Relaxed structures from a DFT study of these cases:
- an O vacancy with added F near the interface of SiO2 on Si(001) (model 3)
- an O vacancy near the interface of SiO2 on Si(001) (model 3)

They can include metastable forms and reference structures, such as a clean host or a free molecule. Learned potentials proposed many of the starting structures, and made any amorphous part.

A periodic cell (FH6O68Si133, net moment 1 μB), relaxed in HSE06:
208
Lattice="10.8886 0 0 0 10.8886 0 0.5359 0.1607 30.0152" pbc="T T T"
O 2.834 8.193 0.184
O 8.326 2.718 0.28
Si 4.399 4.108 0.637
Si 1.685 7.101 0.64
Si 1.3 1.266 0.714
Si 3.946 9.316 0.661
Si 7.258 1.571 0.794
Si 7.474 7.382 0.801
Si 9.17 9.096 0.762
Si 9.441 3.773 0.882
Si 2.839 5.412 1.872
Si 2.832 0.028 1.994
Si 8.331 5.522 2.002
Si 0.108 8.204 1.993
Si 5.595 8.212 1.965
Si 5.672 2.77 2.062
Si 8.316 10.846 2.099
Si 0.06 2.597 2.187
Si 4.231 1.389 3.341
Si 1.5 4.083 3.327
Si 4.235 6.767 3.278
Si 6.978 4.167 3.408
Si 9.727 6.795 3.397
Si 1.461 9.568 3.369
Si 6.857 9.576 3.416
Si 9.638 1.262 3.53
Si 2.864 8.156 4.645
Si 2.867 2.747 4.701
Si 0.178 5.434 4.741
Si 5.565 5.476 4.733
Si 8.293 8.181 4.695
Si 5.545 0.05 4.768
Si 8.298 2.743 4.756
Si 0.15 10.851 4.83
Si 1.509 1.388 6.09
Si 6.924 1.404 6.111
Si 4.217 4.105 6.084
Si 9.687 4.084 6.09
Si 1.531 6.82 6.07
Si 6.937 6.838 6.074
Si 4.186 9.527 6.059
Si 9.636 9.505 6.12
Si 8.305 5.459 7.407
Si 0.14 8.154 7.432
Si 5.57 8.199 7.428
Si 2.848 10.896 7.426
Si 0.145 2.731 7.457
Si 5.575 2.762 7.454
Si 2.873 5.47 7.452
Si 8.293 10.916 7.452
Si 4.203 1.384 8.766
Si 9.659 1.383 8.822
Si 1.508 4.094 8.799
Si 6.957 4.122 8.794
Si 4.232 6.84 8.815
Si 9.666 6.796 8.774
Si 1.482 9.541 8.784
Si 6.913 9.566 8.798
Si 5.541 0.055 10.137
Si 2.875 2.734 10.148
Si 11.022 5.444 10.133
Si 8.294 8.17 10.096
Si 8.304 2.771 10.173
Si 5.607 5.475 10.159
Si 2.851 8.21 10.156
Si 11.03 10.898 10.156
Si 1.529 1.364 11.508
Si 6.869 1.44 11.488
Si 4.242 4.104 11.5
Si 9.698 4.113 11.543
Si 1.495 6.8 11.473
Si 6.967 6.844 11.513
Si 9.636 9.517 11.455
Si 4.184 9.612 11.52
Si 8.218 10.893 12.718
Si 2.884 5.466 12.829
Si 10.989 8.133 12.798
Si 5.571 8.239 12.798
Si 11.095 2.732 12.853
Si 5.547 2.783 12.944
Si 8.34 5.497 12.894
Si 2.846 10.943 12.965
Si 9.61 1.321 14.002
Si 4.227 6.891 14.142
Si 1.615 4.071 14.231
Si 1.431 9.45 14.166
Si 6.889 9.608 14.161
Si 6.963 4.172 14.254
Si 9.707 6.842 14.285
Si 4.196 1.444 14.389
Si 8.378 2.699 15.417
Si 10.861 10.796 15.387
Si 11.144 5.422 15.55
Si 5.693 5.717 15.531
Si 2.826 8.158 15.543
Si 8.3 8.319 15.497
Si 5.597 10.933 15.641
Si 3.09 3.012 15.836
O 1.02 0.958 16.087
Si 10.062 3.703 16.682
Si 7.224 1.282 16.866
Si 1.832 6.519 16.93
Si 6.858 7.205 16.872
Si 4.071 9.61 16.872
Si 9.338 9.857 16.897
Si 4.339 4.603 17.007
Si 0.762 2.072 17.234
O 2.281 2.659 17.272
O 8.297 0.147 17.429
O 3.08 5.604 17.512
H 3.159 10.529 17.615
O 6.616 2.302 18.014
H 9.504 4.123 17.975
O 0.957 7.14 18.163
O 9.934 9.016 18.177
Si 5.48 8.474 18.325
O 11.117 1.286 18.542
Si 6 3.713 18.599
O 7.212 4.811 18.878
O 9.359 6.527 18.924
Si 10.514 7.681 18.899
O 6.115 9.74 19.18
O 4.882 7.449 19.465
Si 8.427 5.475 19.739
O 5.368 3.378 20.047
Si 10.831 1.215 20.126
F 9.327 4.293 20.259
O 10.98 8.099 20.39
O 4.761 0.828 20.478
O 9.245 1.111 20.482
Si 5.663 10.385 20.605
O 0.625 10.734 20.68
O 0.56 2.546 20.752
O 7.915 6.259 21.045
Si 4.644 2.34 21.051
Si 4.589 7.657 21.052
O 3.103 2.727 21.165
Si 10.88 9.399 21.344
O 1.612 4.901 21.384
O 3.077 7.178 21.366
O 4.814 9.234 21.381
O 6.988 10.822 21.393
Si 8.548 0.187 21.624
Si 1.667 3.283 21.643
O 9.305 9.65 21.625
O 5.572 6.777 21.972
Si 2.36 6.037 22.258
Si 6.996 6.141 22.363
O 5.362 2.456 22.497
O 0.748 9.137 22.737
O 6.893 4.584 22.781
O 8.742 0.888 23.057
O 3.499 5.242 23.086
O 1.319 2.894 23.164
O 1.381 6.697 23.353
Si 6.143 3.384 23.561
O 7.594 6.99 23.594
H 1.735 3.354 23.897
Si 0.664 8.031 23.906
O 10.03 7.668 24.23
O 7.151 2.459 24.41
Si 8.097 1.155 24.502
O 5.144 4.049 24.643
Si 3.884 5.045 24.631
Si 8.62 7.207 24.819
O 7.241 10.738 24.965
O 1.356 8.594 25.234
O 2.611 4.298 25.307
O 4.196 6.471 25.307
O 9.318 1.462 25.512
O 8.784 5.79 25.594
O 5.527 8.755 25.741
O 8.079 8.368 25.819
H 2.85 10.545 25.832
Si 6.945 9.517 25.99
O 0.76 2.677 26.201
Si 4.602 7.593 26.404
Si 2.161 9.379 26.395
Si 2.027 3.576 26.629
Si 10.159 2.206 26.661
O 3.269 8.319 26.97
O 9.372 3.575 27.055
Si 9.01 5.158 27.063
O 3.176 2.645 27.265
O 5.371 4.135 27.429
O 1.129 9.896 27.536
O 6.927 10.171 27.473
O 5.424 6.804 27.563
O 1.657 4.739 27.671
O 10.362 1.114 27.846
O 5.378 1.436 27.766
O 10.223 5.999 27.752
O 7.647 5.361 27.894
Si 4.598 2.826 28.002
Si 6.061 5.43 28.135
Si 6.155 0.231 28.528
Si 0.612 5.51 28.621
Si 11.062 10.715 28.556
O 9.966 9.702 29.197
O 1.411 6.716 29.329
O 5.103 10.202 29.345
H 7.723 7.302 29.386
O 7.217 0.936 29.508
O 4.395 3.141 29.58
O 10.936 4.454 29.689
O 5.782 5.346 29.733
O 1.005 0.325 29.844
H 2.387 2.377 29.762

A periodic cell (FH6O68Si133, charge -1), relaxed in HSE06:
208
Lattice="10.8886 0 0 0 10.8886 0 0.5359 0.1607 30.0152" pbc="T T T"
O 2.83 8.198 0.178
O 8.32 2.724 0.276
Si 4.399 4.109 0.633
Si 1.683 7.105 0.638
Si 1.299 1.273 0.709
Si 3.943 9.322 0.658
Si 7.255 1.576 0.794
Si 7.472 7.389 0.8
Si 9.171 9.102 0.76
Si 9.435 3.779 0.882
Si 2.837 5.416 1.867
Si 2.828 0.034 1.992
Si 8.326 5.529 2.003
Si 0.107 8.209 1.992
Si 5.591 8.219 1.964
Si 5.668 2.775 2.063
Si 8.314 10.852 2.098
Si 0.054 2.6 2.184
Si 4.226 1.395 3.342
Si 1.494 4.088 3.324
Si 4.229 6.773 3.277
Si 6.971 4.174 3.41
Si 9.722 6.803 3.398
Si 1.457 9.575 3.37
Si 6.853 9.584 3.415
Si 9.632 1.27 3.532
Si 2.859 8.163 4.646
Si 2.861 2.755 4.702
Si 0.174 5.441 4.741
Si 5.558 5.484 4.735
Si 8.287 8.19 4.696
Si 5.54 0.057 4.769
Si 8.292 2.75 4.759
Si 0.145 10.858 4.831
Si 1.502 1.397 6.092
Si 6.917 1.413 6.115
Si 4.209 4.114 6.087
Si 9.68 4.093 6.093
Si 1.525 6.827 6.073
Si 6.929 6.85 6.075
Si 4.18 9.535 6.061
Si 9.629 9.514 6.123
Si 8.296 5.471 7.406
Si 0.132 8.162 7.436
Si 5.563 8.209 7.434
Si 2.841 10.906 7.428
Si 0.138 2.74 7.461
Si 5.567 2.771 7.458
Si 2.865 5.478 7.458
Si 8.286 10.924 7.458
Si 4.194 1.394 8.771
Si 9.651 1.395 8.828
Si 1.499 4.104 8.806
Si 6.949 4.137 8.795
Si 9.655 6.806 8.778
Si 4.224 6.851 8.822
Si 1.473 9.553 8.787
Si 6.905 9.576 8.807
Si 5.533 0.069 10.144
Si 11.009 5.453 10.139
Si 8.286 8.178 10.105
Si 2.866 2.744 10.156
Si 8.296 2.789 10.175
Si 5.601 5.487 10.168
Si 2.84 8.221 10.161
Si 11.023 10.909 10.163
Si 1.519 1.375 11.519
Si 6.86 1.465 11.49
Si 4.232 4.116 11.508
Si 1.477 6.812 11.476
Si 6.962 6.852 11.527
Si 9.627 9.531 11.462
Si 4.175 9.622 11.524
Si 9.686 4.125 11.558
Si 8.204 10.913 12.714
Si 2.874 5.485 12.828
Si 10.969 8.137 12.808
Si 5.56 8.251 12.803
Si 11.083 2.74 12.87
Si 8.333 5.506 12.919
Si 5.547 2.807 12.957
Si 2.838 10.952 12.972
Si 9.592 1.327 14.019
Si 4.235 6.883 14.145
Si 1.605 4.094 14.237
Si 1.421 9.453 14.167
Si 6.892 9.619 14.156
Si 6.937 4.206 14.293
Si 9.674 6.878 14.317
Si 4.196 1.456 14.391
Si 8.359 2.712 15.435
Si 10.839 10.778 15.397
Si 2.836 8.166 15.528
Si 8.205 8.297 15.533
Si 11.127 5.442 15.562
Si 5.74 5.815 15.573
Si 5.588 10.928 15.636
Si 3.102 3.037 15.83
O 1.007 0.945 16.08
Si 10.06 3.706 16.69
Si 7.216 1.264 16.875
Si 1.851 6.529 16.921
Si 4.085 9.592 16.881
Si 9.308 9.817 16.892
Si 4.377 4.633 16.981
Si 7.054 7.03 17.055
Si 0.767 2.071 17.216
O 2.286 2.658 17.253
O 8.304 0.142 17.433
O 3.09 5.601 17.499
H 3.155 10.518 17.597
O 6.594 2.259 18.039
H 9.527 4.093 18.005
O 1.002 7.167 18.163
Si 5.551 8.42 18.25
O 9.913 8.971 18.176
O 11.141 1.289 18.538
Si 6.005 3.688 18.613
Si 10.546 7.662 18.906
O 7.263 4.674 19.018
O 9.479 6.443 19.009
O 6.134 9.712 19.146
O 4.885 7.438 19.422
Si 8.478 5.431 19.787
O 5.265 3.358 20.019
Si 10.841 1.217 20.113
F 9.375 4.275 20.377
O 11.024 8.117 20.389
O 4.76 0.796 20.47
O 9.254 1.105 20.465
Si 5.675 10.355 20.558
O 0.641 10.75 20.692
O 0.562 2.545 20.753
Si 4.603 7.643 20.998
Si 4.63 2.302 21.051
O 7.951 6.266 21.066
O 3.089 2.653 21.274
O 3.09 7.174 21.342
Si 10.899 9.409 21.34
O 1.648 4.885 21.358
O 4.834 9.212 21.357
O 6.996 10.806 21.361
Si 8.549 0.179 21.597
O 9.321 9.65 21.621
Si 1.655 3.274 21.659
O 5.573 6.757 21.939
Si 2.373 6.035 22.227
Si 6.997 6.142 22.349
O 5.403 2.432 22.474
O 0.751 9.148 22.748
O 6.896 4.589 22.788
O 8.73 0.883 23.036
O 3.503 5.248 23.081
O 1.237 2.95 23.182
O 1.378 6.69 23.317
Si 6.15 3.374 23.545
O 7.565 6.995 23.602
H 1.679 3.395 23.908
Si 0.66 8.014 23.885
O 10.024 7.648 24.208
O 7.159 2.462 24.413
Si 8.102 1.156 24.483
O 5.131 4.02 24.627
Si 3.891 5.039 24.617
Si 8.613 7.205 24.805
O 7.248 10.742 24.966
O 1.343 8.548 25.237
O 2.612 4.313 25.31
O 4.221 6.459 25.303
O 9.332 1.46 25.489
O 8.777 5.789 25.588
O 5.537 8.755 25.741
O 8.091 8.37 25.815
H 2.833 10.518 25.795
Si 6.956 9.518 25.985
O 0.769 2.679 26.2
Si 4.614 7.587 26.395
Si 2.154 9.354 26.376
Si 10.165 2.203 26.643
Si 2.034 3.58 26.626
O 9.375 3.57 27.041
O 3.275 8.309 26.956
Si 9.014 5.154 27.051
O 3.186 2.646 27.255
O 5.383 4.135 27.423
O 1.132 9.886 27.523
O 6.934 10.169 27.472
O 5.434 6.805 27.562
O 1.665 4.731 27.681
O 10.232 5.994 27.735
O 10.364 1.107 27.827
O 5.385 1.435 27.759
O 7.657 5.357 27.895
Si 4.606 2.827 27.994
Si 6.07 5.429 28.132
Si 6.158 0.23 28.524
Si 11.069 10.713 28.542
Si 0.613 5.509 28.618
O 9.973 9.705 29.193
O 1.408 6.72 29.325
O 5.102 10.204 29.339
H 7.723 7.31 29.384
O 7.216 0.938 29.506
O 4.401 3.142 29.571
O 10.927 4.461 29.687
O 5.786 5.346 29.729
O 1.018 0.333 29.821
H 2.387 2.392 29.765
